First-principles data

At the r2SCAN+rVV10 level, the etch step (*Ge)(*GeH)2GeBr + Br2(g) → (*Ge)(*GeH)GeBr2 + *GeHBr (Br2 breaking the Ge-Ge chain bond) on Ge(110) with one H on each top Ge atom (1.36 nm² cell) (remark: a ligand bridges two atoms, which the equation doesn't show; other bonds change too) shows a ZPE(product) − ZPE(separated reactants) of 0.01 eV. At the r2SCAN+rVV10 level, the reaction O-SiH2(NHtBu)* + OH → O-SiH(NHtBu)* + H2O (hydrogen abstraction by a radical; following O-H* + SiH2(NHtBu)2 → O-SiH2(NHtBu)* + tBuNH2; the grafted Si is bonded to one O of the surface) on (101)-oriented alpha-cristobalite SiO2 with a silanol number of 4.9 OH/nm2 (all single silanols) (1.63 nm² cell) shows a ZPE(separated products) − ZPE(separated reactants) of 0.09 eV. According to r2SCAN+rVV10, the etch step (*Si)2SiF2 + Cl2(g) → (*Si)SiClF2 + *SiCl (Cl2 breaking the Si-Si back bond; once the site has reacted with 1 F2) on Si(100)-(2×1), with one F on each dimer atom (1.18 nm² cell) (remark: the molecule's second half may instead land elsewhere or escape) has a ZPE(product) − ZPE(separated reactants) of 0.05 eV. At the r2SCAN+rVV10 level, the reaction N-AlMeCl* + N → N-AlCl(CH2)* + NH (hydrogen abstraction by a radical; following N-H* + AlMe2Cl → N-AlMeCl* + CH4; the grafted Al is bonded to one N and one NH2 of the surface) on AlN(10-10), with one NH2 on each top Al and one H on each top N (0.93 nm² cell) shows a ZPE(separated products) − ZPE(separated reactants) of -0.17 eV.